{"formula": "AlRb₂H₂F₃", "sg": "Cmmm", "case": "(1 1 0) slab", "xc": "r2SCAN", "remark": "may be polar", "specific surface energy [J/m²]": 0.91}
{"formula": "GaAg₅", "sg": "C2/m", "case": "(1 3 -1) slab", "xc": "r2SCAN", "specific surface energy [J/m²]": 0.87}
{"formula": "beta-aluminum titanate", "case": "(0 1 1) slab", "xc": "r2SCAN+U", "specific surface energy [J/m²]": 1.00}
{"formula": "Sn₃InY₂", "sg": "Amm2", "case": "(1 1 5) slab", "xc": "r2SCAN", "specific surface energy [J/m²]": 0.90}
{"formula": "κ-CoMo₄Zr₉", "case": "(0001) slab, nonmagnetic calculation", "xc": "r2SCAN", "specific surface energy [J/m²]": 2.11}
{"formula": "Cr₃La₂Sr₂SbO₁₂", "sg": "C2/m", "case": "(2 0 -3) slab", "xc": "r2SCAN", "remark": "may be polar", "specific surface energy [J/m²]": 1.36}
{"formula": "K2LiInF6", "sg": "Fm-3m", "case": "(110) surface", "xc": "r2SCAN", "specific surface energy [J/m²]": 0.44}
{"formula": "InHg₈", "sg": "C2/m", "case": "(0 2 1) slab", "xc": "r2SCAN+rVV10", "remark": "perhaps lowered by a distortion", "specific surface energy [J/m²]": 0.49}
{"formula": "ordered Hg₀.₂₅Cd₀.₇₅Te", "sg": "P-43m", "case": "(3 3 1) slab", "xc": "r2SCAN+rVV10", "specific surface energy [J/m²]": 0.42}
{"formula": "Al₂Th", "sg": "Fd-3m", "case": "(1 0 0) slab", "xc": "r2SCAN", "specific surface energy [J/m²]": 1.40}
{"formula": "SnBeAsP", "sg": "Cc", "case": "(2 0 -1) slab", "xc": "r2SCAN", "specific surface energy [J/m²]": 0.91}
{"formula": "Sn₂KRbO₃", "sg": "R-3m", "case": "(0001) slab", "xc": "r2SCAN+rVV10", "specific surface energy [J/m²]": 0.38}
{"formula": "Co₁₂Ti₂P₇", "sg": "P-6", "case": "(11-21) slab", "xc": "r2SCAN", "specific surface energy [J/m²]": 2.12}
{"formula": "CdAg₂GeTe₂Se₂", "sg": "C2", "case": "(2 1 0) slab", "xc": "r2SCAN", "specific surface energy [J/m²]": 0.31}
{"formula": "Be₂Ac₂O₅", "sg": "C2/c", "case": "(0 0 1) slab", "xc": "r2SCAN", "specific surface energy [J/m²]": 1.21}
{"formula": "InZr₃C₄", "sg": "Pm-3m", "case": "(2 2 1) slab", "xc": "r2SCAN", "specific surface energy [J/m²]": 1.25}
{"formula": "Sc₂YN₃", "sg": "P-3m1", "case": "(10-12) slab", "xc": "r2SCAN", "specific surface energy [J/m²]": 1.19}
{"formula": "BiSbTe₂S", "sg": "R3m", "case": "(11-20) slab", "xc": "r2SCAN+rVV10", "specific surface energy [J/m²]": 0.49}
{"formula": "GaLa₃O", "sg": "Pm-3m", "case": "(1 0 0) slab", "xc": "r2SCAN+rVV10", "specific surface energy [J/m²]": 1.01}
{"formula": "Y₄Ge₃", "sg": "I-43d", "case": "(3 2 1) slab", "xc": "r2SCAN", "specific surface energy [J/m²]": 1.30}
{"formula": "L10 manganese aluminum", "case": "(1 0 0) slab", "xc": "r2SCAN", "specific surface energy [J/m²]": 1.91}
{"formula": "Ca2Hf7O16", "sg": "R-3", "case": "(11-26) surface", "xc": "r2SCAN", "specific surface energy [J/m²]": 1.30}
{"formula": "K₃AsSe₃", "sg": "P2₁3", "case": "(1 0 0) slab", "xc": "r2SCAN+rVV10", "specific surface energy [J/m²]": 0.30}
{"formula": "Ta7W", "sg": "R-3m", "case": "(10-11) surface", "xc": "r2SCAN+rVV10", "specific surface energy [J/m²]": 3.08}